cubic Sc2O3 (Ia-3, cubic), fluorine–magnesium defect pair (F_O–Mg_Sc), minimum-energy configuration at every charge state
functional: HSE06 hybrid DFT
remark: the pair may not be bound; not checked against measurements
variation in defect formation energy with Fermi level at the top of the valence band, charge state -2, isotropic volume change of -1.5%: 79 meV
variation in defect formation energy with Fermi level at the top of the valence band, charge state -2, isotropic volume change of +1.5%: -88 meV
formation energy relative to the unstrained crystal at -2% biaxial strain in the (001) plane, most stable orientation, defect charge -2, Fermi energy at the valence band edge: -37 meV
formation energy relative to the unstrained crystal at +2% biaxial strain in the (001) plane, most stable orientation, defect charge -2, Fermi energy at the valence band edge: -330 meV
formation energy at -1% strain under [110] uniaxial stress relative to the unstrained crystal, charge state -2, energetically most favourable orientation, Fermi level at the valence band maximum: -23 meV
formation energy at +1% strain under [110] uniaxial stress relative to the unstrained crystal, charge state -2, energetically most favourable orientation, Fermi level at the valence band maximum: -78 meV

4H-SiC (P6_3mc, hexagonal), boron–vacancy defect pair (B_Si–V_Si), minimum-energy configuration at every charge state
functional: HSE06 hybrid DFT
remark: the spin is unsure; the pair may not be bound; not checked against measurements
variation in defect formation energy with Fermi level at the top of the valence band, charge state -3, isotropic volume change of -1.5%: -50 meV
variation in defect formation energy with Fermi level at the top of the valence band, charge state -3, isotropic volume change of +1.5%: 32 meV
E_form(ε_biax = -2%) − E_form(ε_biax = 0), (001) plane, q = -3, EF = EV: -492 meV
E_form(ε_biax = +2%) − E_form(ε_biax = 0), (001) plane, q = -3, EF = EV: -259 meV
formation energy at -1% strain under [100] uniaxial stress relative to the unstrained crystal, charge state -3, energetically most favourable orientation, Fermi level at the valence band maximum: -269 meV
formation energy at +1% strain under [100] uniaxial stress relative to the unstrained crystal, charge state -3, energetically most favourable orientation, Fermi level at the valence band maximum: -125 meV

ordered Hf0.5Zr0.5O2 (Pc, monoclinic), fluorine–titanium defect pair (F_O–Ti_Hf), ordered alloy, ground-state structure in each charge state
functional: HSE06 hybrid DFT
remark: the supercell may bias an open shell's anisotropy; not checked against measurements
formation energy change ΔE_form of the defect in charge state 0 for a -1.5% hydrostatic change in cell volume: -27 meV
formation energy change ΔE_form of the defect in charge state 0 for a +1.5% hydrostatic change in cell volume: 13 meV
ΔE_form (-2% biaxial strain, (001) plane, q = 0): -106 meV
ΔE_form (+2% biaxial strain, (001) plane, q = 0): 4 meV
strain-induced shift in formation energy for charge state q = 0, uniaxial stress along [100], ε = -1%: -14 meV
strain-induced shift in formation energy for charge state q = 0, uniaxial stress along [100], ε = +1%: 5 meV

β-Ga2O3 (C2/m), N on O's site next to S on O's site, in its lowest form at each charge
functional: HSE06 hybrid DFT
remark: not checked against measurements
variation in defect formation energy with Fermi level at the top of the valence band, charge state -1, isotropic volume change of -1.5%: 244 meV
variation in defect formation energy with Fermi level at the top of the valence band, charge state -1, isotropic volume change of +1.5%: -236 meV
E_form(ε_biax = -2%) − E_form(ε_biax = 0), (001) plane, q = -1, EF = EV: 343 meV
E_form(ε_biax = +2%) − E_form(ε_biax = 0), (001) plane, q = -1, EF = EV: -409 meV
strain-induced shift in formation energy for charge state q = -1 with EF at the valence band maximum, uniaxial stress along [100], ε = -1%: 27 meV
strain-induced shift in formation energy for charge state q = -1 with EF at the valence band maximum, uniaxial stress along [100], ε = +1%: -29 meV

wurtzite ZnO, aluminum–lithium defect pair (Al_Zn–Li_Zn), minimum-energy configuration at every charge state
functional: HSE06 hybrid DFT
remark: not checked against measurements
formation energy change ΔE_form of the defect in charge state 0 for a -1.5% hydrostatic change in cell volume: -98 meV
formation energy change ΔE_form of the defect in charge state 0 for a +1.5% hydrostatic change in cell volume: 87 meV
ΔE_form (-2% biaxial strain, (001) plane, q = 0): -146 meV
ΔE_form (+2% biaxial strain, (001) plane, q = 0): 129 meV
change in defect formation energy at -1% strain under uniaxial stress along [100] for charge state 0, most favorable orientation: -20 meV
change in defect formation energy at +1% strain under uniaxial stress along [100] for charge state 0, most favorable orientation: 18 meV

MgO (Fm-3m, cubic), sodium–sodium defect pair (Na_Mg–Na_Mg), minimum-energy configuration at every charge state
functional: HSE06 hybrid DFT
remark: the supercell may bias an open shell's anisotropy; not checked against measurements
formation energy change ΔE_form of the defect in charge state 0 for a -1.5% hydrostatic change in cell volume: 182 meV
formation energy change ΔE_form of the defect in charge state 0 for a +1.5% hydrostatic change in cell volume: -183 meV
strain-induced change in formation energy of the defect in charge state 0, most favourable orientation, (001) biaxial strain of -2%: 306 meV
strain-induced change in formation energy of the defect in charge state 0, most favourable orientation, (001) biaxial strain of +2%: -343 meV
change in defect formation energy at -1% strain under uniaxial stress along [110] for charge state 0, most favorable orientation: 13 meV
change in defect formation energy at +1% strain under uniaxial stress along [110] for charge state 0, most favorable orientation: -121 meV

monoclinic HfO2 (P21/c), Ca on Hf's site next to Ti on Hf's site, in its lowest form at each charge
functional: HSE06 hybrid DFT
remark: not checked against measurements
variation in defect formation energy with Fermi level at the top of the valence band, charge state -2, isotropic volume change of -1.5%: 115 meV
variation in defect formation energy with Fermi level at the top of the valence band, charge state -2, isotropic volume change of +1.5%: -98 meV
E_form(ε_biax = -2%) − E_form(ε_biax = 0), (001) plane, q = -2, EF = EV: 211 meV
E_form(ε_biax = +2%) − E_form(ε_biax = 0), (001) plane, q = -2, EF = EV: -184 meV
strain-induced shift in formation energy for charge state q = -2 with EF at the valence band maximum, uniaxial stress along [100], ε = -1%: 104 meV
strain-induced shift in formation energy for charge state q = -2 with EF at the valence band maximum, uniaxial stress along [100], ε = +1%: -105 meV

wurtzite AlN (P63mc), S on N's site next to S on N's site, in its lowest form at each charge
functional: HSE06 hybrid DFT
remark: not checked against measurements
variation in defect formation energy with Fermi level at the top of the valence band, charge state -1, isotropic volume change of -1.5%: 634 meV
variation in defect formation energy with Fermi level at the top of the valence band, charge state -1, isotropic volume change of +1.5%: -624 meV
E_form(ε_biax = -2%) − E_form(ε_biax = 0), (001) plane, q = -1, EF = EV: 1204 meV
E_form(ε_biax = +2%) − E_form(ε_biax = 0), (001) plane, q = -1, EF = EV: -1288 meV
formation energy at -1% strain under [100] uniaxial stress relative to the unstrained crystal, charge state -1, energetically most favourable orientation, Fermi level at the valence band maximum: 188 meV
formation energy at +1% strain under [100] uniaxial stress relative to the unstrained crystal, charge state -1, energetically most favourable orientation, Fermi level at the valence band maximum: -244 meV

ZB GaAs, selenium–hydrogen defect pair (Se_As–H_i), minimum-energy configuration at every charge state
functional: HSE06 hybrid DFT
remark: the pair may not be bound
variation in defect formation energy with Fermi level at the top of the valence band, charge state +2, isotropic volume change of -1.5%: 126 meV
variation in defect formation energy with Fermi level at the top of the valence band, charge state +2, isotropic volume change of +1.5%: -122 meV
formation energy relative to the unstrained crystal at -2% biaxial strain in the (001) plane, most stable orientation, defect charge +2, Fermi energy at the valence band edge: 336 meV
formation energy relative to the unstrained crystal at +2% biaxial strain in the (001) plane, most stable orientation, defect charge +2, Fermi energy at the valence band edge: 76 meV
formation energy at -1% strain under [110] uniaxial stress relative to the unstrained crystal, charge state +2, energetically most favourable orientation, Fermi level at the valence band maximum: 150 meV
formation energy at +1% strain under [110] uniaxial stress relative to the unstrained crystal, charge state +2, energetically most favourable orientation, Fermi level at the valence band maximum: 4 meV

α-quartz SiO2, magnesium–magnesium defect pair (Mg_Si–Mg_Si), minimum-energy configuration at every charge state
functional: HSE06 hybrid DFT
remark: depends on the cell's size; not checked against measurements
formation energy change ΔE_form of the defect in charge state 0 for a -1.5% hydrostatic change in cell volume: 63 meV
formation energy change ΔE_form of the defect in charge state 0 for a +1.5% hydrostatic change in cell volume: -62 meV
ΔE_form (-2% biaxial strain, (001) plane, q = 0): 126 meV
change in defect formation energy at -1% strain under uniaxial stress along [100] for charge state 0, most favorable orientation: -41 meV
change in defect formation energy at +1% strain under uniaxial stress along [100] for charge state 0, most favorable orientation: -93 meV

bixbyite In2O3 (Ia-3, cubic), nitrogen–silicon defect pair (N_O–Si_In), minimum-energy configuration at every charge state
functional: HSE06 hybrid DFT
remark: the supercell may bias an open shell's anisotropy; not checked against measurements
variation in defect formation energy with Fermi level at the top of the valence band, charge state +3, isotropic volume change of -1.5%: -3 meV
variation in defect formation energy with Fermi level at the top of the valence band, charge state +3, isotropic volume change of +1.5%: -11 meV
formation energy relative to the unstrained crystal at -2% biaxial strain in the (001) plane, most stable orientation, defect charge +3, Fermi energy at the valence band edge: -147 meV
formation energy relative to the unstrained crystal at +2% biaxial strain in the (001) plane, most stable orientation, defect charge +3, Fermi energy at the valence band edge: -72 meV
formation energy at -1% strain under [110] uniaxial stress relative to the unstrained crystal, charge state +3, energetically most favourable orientation, Fermi level at the valence band maximum: -60 meV
formation energy at +1% strain under [110] uniaxial stress relative to the unstrained crystal, charge state +3, energetically most favourable orientation, Fermi level at the valence band maximum: -57 meV

C (Fd-3m, cubic), silicon–carbon defect pair (Si_C–C_i), minimum-energy configuration at every charge state
functional: HSE06 hybrid DFT
variation in defect formation energy with Fermi level at the top of the valence band, charge state +1, isotropic volume change of -1.5%: 844 meV
variation in defect formation energy with Fermi level at the top of the valence band, charge state +1, isotropic volume change of +1.5%: -823 meV
formation energy relative to the unstrained crystal at -2% biaxial strain in the (001) plane, most stable orientation, defect charge +1, Fermi energy at the valence band edge: 1466 meV
formation energy relative to the unstrained crystal at +2% biaxial strain in the (001) plane, most stable orientation, defect charge +1, Fermi energy at the valence band edge: -2083 meV
formation energy at -1% strain under [110] uniaxial stress relative to the unstrained crystal, charge state +1, energetically most favourable orientation, Fermi level at the valence band maximum: 327 meV
formation energy at +1% strain under [110] uniaxial stress relative to the unstrained crystal, charge state +1, energetically most favourable orientation, Fermi level at the valence band maximum: -552 meV

wurtzite GaN (P6_3mc, hexagonal), phosphorus–gallium defect pair (P_N–Ga_i), minimum-energy configuration at every charge state
functional: HSE06 hybrid DFT
remark: not checked against measurements
variation in defect formation energy with Fermi level at the top of the valence band, charge state +1, isotropic volume change of -1.5%: 616 meV
variation in defect formation energy with Fermi level at the top of the valence band, charge state +1, isotropic volume change of +1.5%: -598 meV
E_form(ε_biax = -2%) − E_form(ε_biax = 0), (001) plane, q = +1, EF = EV: 820 meV
E_form(ε_biax = +2%) − E_form(ε_biax = 0), (001) plane, q = +1, EF = EV: -712 meV
formation energy at -1% strain under [100] uniaxial stress relative to the unstrained crystal, charge state +1, energetically most favourable orientation, Fermi level at the valence band maximum: 121 meV
formation energy at +1% strain under [100] uniaxial stress relative to the unstrained crystal, charge state +1, energetically most favourable orientation, Fermi level at the valence band maximum: -165 meV

rutile GeO2 (P4_2/mnm, tetragonal), vanadium dopant on a germanium site, minimum-energy configuration at every charge state
functional: HSE06 hybrid DFT
remark: not checked against measurements
variation in defect formation energy with Fermi level at the top of the valence band, charge state +1, isotropic volume change of -1.5%: 29 meV
variation in defect formation energy with Fermi level at the top of the valence band, charge state +1, isotropic volume change of +1.5%: -36 meV
E_form(ε_biax = -2%) − E_form(ε_biax = 0), (001) plane, q = +1, EF = EV: 67 meV
E_form(ε_biax = +2%) − E_form(ε_biax = 0), (001) plane, q = +1, EF = EV: -132 meV
strain-induced shift in formation energy for charge state q = +1 with EF at the valence band maximum, uniaxial stress along [100], ε = -1%: 5 meV
strain-induced shift in formation energy for charge state q = +1 with EF at the valence band maximum, uniaxial stress along [100], ε = +1%: -20 meV

cuprite (Cu2O), vacancy–hydrogen defect pair (V_O–H_i), minimum-energy configuration at every charge state
functional: HSE06 hybrid DFT
remark: not checked against measurements
variation in defect formation energy with Fermi level at the top of the valence band, charge state -1, isotropic volume change of -1.5%: -173 meV
variation in defect formation energy with Fermi level at the top of the valence band, charge state -1, isotropic volume change of +1.5%: 155 meV
formation energy relative to the unstrained crystal at -2% biaxial strain in the (001) plane, most stable orientation, defect charge -1, Fermi energy at the valence band edge: -164 meV
formation energy relative to the unstrained crystal at +2% biaxial strain in the (001) plane, most stable orientation, defect charge -1, Fermi energy at the valence band edge: -65 meV
formation energy at -1% strain under [110] uniaxial stress relative to the unstrained crystal, charge state -1, energetically most favourable orientation, Fermi level at the valence band maximum: -52 meV
formation energy at +1% strain under [110] uniaxial stress relative to the unstrained crystal, charge state -1, energetically most favourable orientation, Fermi level at the valence band maximum: -12 meV

bromellite (BeO), lithium–vacancy defect pair (Li_Be–V_O), minimum-energy configuration at every charge state
functional: HSE06 hybrid DFT
remark: not checked against measurements
variation in defect formation energy with Fermi level at the top of the valence band, charge state -1, isotropic volume change of -1.5%: 46 meV
variation in defect formation energy with Fermi level at the top of the valence band, charge state -1, isotropic volume change of +1.5%: -54 meV
E_form(ε_biax = -2%) − E_form(ε_biax = 0), (001) plane, q = -1, EF = EV: 93 meV
E_form(ε_biax = +2%) − E_form(ε_biax = 0), (001) plane, q = -1, EF = EV: -267 meV
formation energy at -1% strain under [100] uniaxial stress relative to the unstrained crystal, charge state -1, energetically most favourable orientation, Fermi level at the valence band maximum: 17 meV
formation energy at +1% strain under [100] uniaxial stress relative to the unstrained crystal, charge state -1, energetically most favourable orientation, Fermi level at the valence band maximum: -53 meV

α-Al2O3 (R-3c), Hf on Al's site next to Y on Al's site, in its lowest form at each charge
functional: HSE06 hybrid DFT
remark: the supercell may bias an open shell's anisotropy; not checked against measurements
formation energy change ΔE_form of the defect in charge state 0 for a -1.5% hydrostatic change in cell volume: 615 meV
formation energy change ΔE_form of the defect in charge state 0 for a +1.5% hydrostatic change in cell volume: -596 meV
ΔE_form (-2% biaxial strain, (001) plane, q = 0): 1624 meV
ΔE_form (+2% biaxial strain, (001) plane, q = 0): -1540 meV
change in defect formation energy at -1% strain under uniaxial stress along [100] for charge state 0, most favorable orientation: 277 meV
change in defect formation energy at +1% strain under uniaxial stress along [100] for charge state 0, most favorable orientation: -277 meV

zinc-blende InP (F-43m), C on P's site next to P on In's site, in its lowest form at each charge
functional: HSE06 hybrid DFT
variation in defect formation energy with Fermi level at the top of the valence band, charge state -1, isotropic volume change of -1.5%: -188 meV
variation in defect formation energy with Fermi level at the top of the valence band, charge state -1, isotropic volume change of +1.5%: 171 meV
formation energy relative to the unstrained crystal at -2% biaxial strain in the (001) plane, most stable orientation, defect charge -1, Fermi energy at the valence band edge: -381 meV
formation energy relative to the unstrained crystal at +2% biaxial strain in the (001) plane, most stable orientation, defect charge -1, Fermi energy at the valence band edge: -23 meV
formation energy at -1% strain under [110] uniaxial stress relative to the unstrained crystal, charge state -1, energetically most favourable orientation, Fermi level at the valence band maximum: -143 meV
formation energy at +1% strain under [110] uniaxial stress relative to the unstrained crystal, charge state -1, energetically most favourable orientation, Fermi level at the valence band maximum: 7 meV

ZnTe (F-43m, cubic), germanium dopant on a zinc site (Ge_Zn), minimum-energy configuration at every charge state
functional: HSE06 hybrid DFT
remark: not checked against measurements
variation in defect formation energy with Fermi level at the top of the valence band, charge state +2, isotropic volume change of -1.5%: 67 meV
variation in defect formation energy with Fermi level at the top of the valence band, charge state +2, isotropic volume change of +1.5%: -67 meV
E_form(ε_biax = -2%) − E_form(ε_biax = 0), (001) plane, q = +2, EF = EV: 199 meV
E_form(ε_biax = +2%) − E_form(ε_biax = 0), (001) plane, q = +2, EF = EV: 109 meV
strain-induced shift in formation energy for charge state q = +2 with EF at the valence band maximum, uniaxial stress along [110], ε = -1%: 116 meV
strain-induced shift in formation energy for charge state q = +2 with EF at the valence band maximum, uniaxial stress along [110], ε = +1%: 29 meV

cubic Y2O3 (Ia-3, cubic), hafnium–nitrogen defect pair (Hf_Y–N_O), minimum-energy configuration at every charge state
functional: HSE06 hybrid DFT
remark: not checked against measurements
formation energy change ΔE_form of the defect in charge state 0 for a -1.5% hydrostatic change in cell volume: -78 meV
formation energy change ΔE_form of the defect in charge state 0 for a +1.5% hydrostatic change in cell volume: 77 meV
strain-induced change in formation energy of the defect in charge state 0, most favourable orientation, (001) biaxial strain of -2%: -114 meV
strain-induced change in formation energy of the defect in charge state 0, most favourable orientation, (001) biaxial strain of +2%: 87 meV
change in defect formation energy at -1% strain under uniaxial stress along [110] for charge state 0, most favorable orientation: -39 meV
change in defect formation energy at +1% strain under uniaxial stress along [110] for charge state 0, most favorable orientation: -5 meV

c-Si, gallium–selenium defect pair (Ga_Si–Se_Si), minimum-energy configuration at every charge state
functional: HSE06 hybrid DFT
variation in defect formation energy with Fermi level at the top of the valence band, charge state +1, isotropic volume change of -1.5%: 76 meV
variation in defect formation energy with Fermi level at the top of the valence band, charge state +1, isotropic volume change of +1.5%: -76 meV
formation energy relative to the unstrained crystal at -2% biaxial strain in the (001) plane, most stable orientation, defect charge +1, Fermi energy at the valence band edge: 211 meV
formation energy relative to the unstrained crystal at +2% biaxial strain in the (001) plane, most stable orientation, defect charge +1, Fermi energy at the valence band edge: 30 meV
formation energy at -1% strain under [110] uniaxial stress relative to the unstrained crystal, charge state +1, energetically most favourable orientation, Fermi level at the valence band maximum: 102 meV
formation energy at +1% strain under [110] uniaxial stress relative to the unstrained crystal, charge state +1, energetically most favourable orientation, Fermi level at the valence band maximum: 9 meV

CuAu-type In0.5Ga0.5As, tin–vacancy defect pair (Sn_In–V_In), ordered alloy, ground-state structure in each charge state
functional: HSE06 hybrid DFT
remark: the spin is unsure; not checked against measurements
formation energy change ΔE_form of the defect in charge state 0 for a -1.5% hydrostatic change in cell volume: -141 meV
formation energy change ΔE_form of the defect in charge state 0 for a +1.5% hydrostatic change in cell volume: 117 meV
ΔE_form (-2% biaxial strain, (001) plane, q = 0): -386 meV
ΔE_form (+2% biaxial strain, (001) plane, q = 0): 241 meV
formation energy at -1% strain under uniaxial stress along [100] (tetragonal axes) relative to the unstrained crystal, charge state 0, energetically most favourable orientation: -106 meV
formation energy at +1% strain under uniaxial stress along [100] (tetragonal axes) relative to the unstrained crystal, charge state 0, energetically most favourable orientation: 43 meV

tetragonal rutile SnO2, fluorine–gallium defect pair (F_O–Ga_Sn), minimum-energy configuration at every charge state
functional: HSE06 hybrid DFT
remark: the supercell may bias an open shell's anisotropy; not checked against measurements
variation in defect formation energy with Fermi level at the top of the valence band, charge state +1, isotropic volume change of -1.5%: -51 meV
variation in defect formation energy with Fermi level at the top of the valence band, charge state +1, isotropic volume change of +1.5%: 41 meV
E_form(ε_biax = -2%) − E_form(ε_biax = 0), (001) plane, q = +1, EF = EV: -101 meV
E_form(ε_biax = +2%) − E_form(ε_biax = 0), (001) plane, q = +1, EF = EV: 31 meV
strain-induced shift in formation energy for charge state q = +1 with EF at the valence band maximum, uniaxial stress along [100], ε = -1%: -11 meV
strain-induced shift in formation energy for charge state q = +1 with EF at the valence band maximum, uniaxial stress along [100], ε = +1%: 4 meV

BN (F-43m, cubic), carbon–carbon defect pair (C_B–C_B), minimum-energy configuration at every charge state
functional: HSE06 hybrid DFT
remark: the pair may not be bound; not checked against measurements
variation in defect formation energy with Fermi level at the top of the valence band, charge state +2, isotropic volume change of -1.5%: -76 meV
variation in defect formation energy with Fermi level at the top of the valence band, charge state +2, isotropic volume change of +1.5%: 73 meV
formation energy relative to the unstrained crystal at -2% biaxial strain in the (001) plane, most stable orientation, defect charge +2, Fermi energy at the valence band edge: 42 meV
formation energy relative to the unstrained crystal at +2% biaxial strain in the (001) plane, most stable orientation, defect charge +2, Fermi energy at the valence band edge: 510 meV
formation energy at -1% strain under [110] uniaxial stress relative to the unstrained crystal, charge state +2, energetically most favourable orientation, Fermi level at the valence band maximum: 58 meV
formation energy at +1% strain under [110] uniaxial stress relative to the unstrained crystal, charge state +2, energetically most favourable orientation, Fermi level at the valence band maximum: 130 meV